DFT results

orthorhombic calcium hafnium oxide (Ca2HfO4) (space group Pbam); G0W0 with spin-orbit coupling; calculated band gap: 6.27 eV
monoclinic scandium hafnium nitride (ScHf6N) (space group C2/c); r2SCAN meta-GGA; bulk modulus: 118 GPa